an extra Ti atom in amorphous AlN, charge +4, mean over cells' lowest sites by r2SCAN (remark: this method missed its lab check; a learned potential made the glass) => distance from Ti to its nearest atom 1.83 Å